With r2SCAN+rVV10, we obtain for Cs2CaH4 in I4/mmm a change of the mean refractive index with pressure of 26.50 10⁻³ per GPa, a largest stress-optic coefficient of 6.49 per TPa, a largest acousto-optic figure of merit for longitudinal sound of 15.02 10⁻¹⁵ s³/kg and a largest Brillouin figure n⁷p²/ρv of 222 10⁻⁹ m² s/kg.
With r2SCAN+rVV10, we obtain for K2PdP2 in Cmcm a change of the mean refractive index with pressure of 37.32 10⁻³ per GPa, a largest stress-optic coefficient of 65.1 per TPa, a largest acousto-optic figure of merit for longitudinal sound of 113.58 10⁻¹⁵ s³/kg and a largest Brillouin figure n⁷p²/ρv of 2896.1 10⁻⁹ m² s/kg.
Calculations on K2HgSnSe4 in I-42m with r2SCAN+rVV10 yield a change of the mean refractive index with pressure of 44.42 10⁻³ per GPa, a largest stress-optic coefficient of 36.94 per TPa, a largest acousto-optic figure of merit for longitudinal sound of 73.16 10⁻¹⁵ s³/kg and a largest Brillouin figure n⁷p²/ρv of 1241 10⁻⁹ m² s/kg.
With r2SCAN+rVV10, we obtain for Cs3BP2 in C2/c a change of the mean refractive index with pressure of 40.73 10⁻³ per GPa, a largest stress-optic coefficient of 32.8 per TPa, a largest acousto-optic figure of merit for longitudinal sound of 71.98 10⁻¹⁵ s³/kg and a largest Brillouin figure n⁷p²/ρv of 1182 10⁻⁹ m² s/kg.
With r2SCAN+rVV10, we obtain for TlVOF4 in P2_1/c a change of the mean refractive index with pressure of 39.70 10⁻³ per GPa, a largest stress-optic coefficient of 37.82 per TPa, a largest acousto-optic figure of merit for longitudinal sound of 97.5 10⁻¹⁵ s³/kg and a largest Brillouin figure n⁷p²/ρv of 886 10⁻⁹ m² s/kg.
Calculations on K2NaBP2 in Immm with r2SCAN+rVV10 yield a change of the mean refractive index with pressure of 13.79 10⁻³ per GPa, a largest stress-optic coefficient of 77.72 per TPa and a largest acousto-optic figure of merit for longitudinal sound of 22.79 10⁻¹⁵ s³/kg.
With r2SCAN+rVV10, we obtain for Ba2NiH6 in C2/m a change of the mean refractive index with pressure of 25.78 10⁻³ per GPa, a largest acousto-optic figure of merit for longitudinal sound of 43.95 10⁻¹⁵ s³/kg and a largest Brillouin figure n⁷p²/ρv of 990.7 10⁻⁹ m² s/kg.
With r2SCAN+rVV10, we obtain for Cs4TeS5 in Cm a change of the mean refractive index with pressure of 74.75 10⁻³ per GPa, a largest stress-optic coefficient of 49.3 per TPa, a largest acousto-optic figure of merit for longitudinal sound of 149.5 10⁻¹⁵ s³/kg and a largest Brillouin figure n⁷p²/ρv of 2104.4 10⁻⁹ m² s/kg.
Calculations on RbInSi2S6 in I4/mcm with r2SCAN+rVV10 yield a change of the mean refractive index with pressure of 77.97 10⁻³ per GPa, a largest stress-optic coefficient of 65.6 per TPa, a largest acousto-optic figure of merit for longitudinal sound of 149.18 10⁻¹⁵ s³/kg and a largest Brillouin figure n⁷p²/ρv of 1471.6 10⁻⁹ m² s/kg.
With r2SCAN+rVV10, we obtain for CsICl2 (cesium dichloroiodide) in R-3m a change of the mean refractive index with pressure of 49.10 10⁻³ per GPa, a largest stress-optic coefficient of 33.25 per TPa, a largest acousto-optic figure of merit for longitudinal sound of 71.1 10⁻¹⁵ s³/kg and a largest Brillouin figure n⁷p²/ρv of 925.4 10⁻⁹ m² s/kg.
With r2SCAN+rVV10, we obtain for double perovskite barium indium tantalate a change of the mean refractive index with pressure of -0.56 10⁻³ per GPa, a largest stress-optic coefficient of 2.6 per TPa, a largest acousto-optic figure of merit for longitudinal sound of 0.35 10⁻¹⁵ s³/kg and a largest Brillouin figure n⁷p²/ρv of 2.9 10⁻⁹ m² s/kg.
With r2SCAN+rVV10, we obtain for RaAgTeF in P4/nmm a change of the mean refractive index with pressure of 11.21 10⁻³ per GPa, a largest acousto-optic figure of merit for longitudinal sound of 16.08 10⁻¹⁵ s³/kg and a largest Brillouin figure n⁷p²/ρv of 1259 10⁻⁹ m² s/kg.
Calculations on BeHI in Pna2_1 with r2SCAN yield a change of the mean refractive index with pressure of 46.77 10⁻³ per GPa, a largest stress-optic coefficient of 15.46 per TPa, a largest acousto-optic figure of merit for longitudinal sound of 51.67 10⁻¹⁵ s³/kg and a largest Brillouin figure n⁷p²/ρv of 745.8 10⁻⁹ m² s/kg.
Calculations on ZrOSe in Pnma with r2SCAN+rVV10 yield a change of the mean refractive index with pressure of 2.35 10⁻³ per GPa, a largest stress-optic coefficient of 17.77 per TPa, a largest acousto-optic figure of merit for longitudinal sound of 7.62 10⁻¹⁵ s³/kg and a largest Brillouin figure n⁷p²/ρv of 523 10⁻⁹ m² s/kg.
With r2SCAN+rVV10, we obtain for orthorhombic strontium hydride a change of the mean refractive index with pressure of 7.75 10⁻³ per GPa, a largest stress-optic coefficient of 4.14 per TPa, a largest acousto-optic figure of merit for longitudinal sound of 2.77 10⁻¹⁵ s³/kg and a largest Brillouin figure n⁷p²/ρv of 113 10⁻⁹ m² s/kg.
Calculations on CaY2Se4 in P2/m with r2SCAN+rVV10 yield a change of the mean refractive index with pressure of 20.98 10⁻³ per GPa, a largest stress-optic coefficient of 6.85 per TPa, a largest acousto-optic figure of merit for longitudinal sound of 22.68 10⁻¹⁵ s³/kg and a largest Brillouin figure n⁷p²/ρv of 782 10⁻⁹ m² s/kg.